Simulation summary

r²SCAN+rVV10 predicts that a surface Rh atom (bonded to 9 Rh, and to Al of the adsorbate; level with the adsorbate-free surface's top heavy atom; one of 3 alike) beside the adsorbed product of the step AlMe2* → AlMe* + Me* (earlier: AlMe3 monomer dissociates at its bond to Me) on clean (111) surface of rhodium (adsorbate coverage of 1.01 per nm²) (remark: the product may have lower forms) has a lower end of the Rh–Rh bond-length range of 2.62 Å, a longest Rh–Rh bond length of 2.74 Å and a bond length between surface Rh and adsorbate Al of 2.44 Å.